First-principles data

Formula  Symmetry  System  Method  Result
SiSeS  Pban  Br at the Se position, 1 of 16 replaced  PBE+D3(BJ)  calculated width of the largest electronic gap close to EF 0.745 eV; calculated highest occupied to lowest unoccupied eigenvalue gap 0.693 eV
Li4OI2  I4/mmm  sheet, 3 layers  r2SCAN+rVV10  electron affinity (EA) 1.4 eV